DFT results

Calculations on WF6 adsorbed on a full inhibitor layer of aniline (bound by aniline + OH* → C6H6N* + H2O; 4.5 per nm²), less one molecule per cell, on a-Al2O3 with a surface OH coverage of 7.2 per nm² (surface cell area 1.11 nm²) with rev-vdW-DF2//r2SCAN+rVV10 (remark: not checked against measurements; one patch of a glass that a learned potential made; the slab has a lower form) yield an adsorption energy for molecular (undissociated) adsorption, negative if favorable of -0.52 eV. Calculations on interstitial Fe in alpha-quartz SiO2 (space group P3221) (net spin 3 μB at charge +1 and 4 μB at charge 0, in a metastable form at charge +1) with DD-r2SCAN (remark: one vibration describes it poorly; from an extrapolated curve; such values missed their lab check) yield a mean number of phonons emitted (Huang–Rhys factor) on relaxing in charge state 0 from the charge +1 geometry of 100.